Calculated properties

Zn3Hg2MgO6 [C2, no. 5] by PBEsol -> E_mix (ref. MgZnO2 and HgZnO2, both P-4m2) 11.34 meV atom⁻¹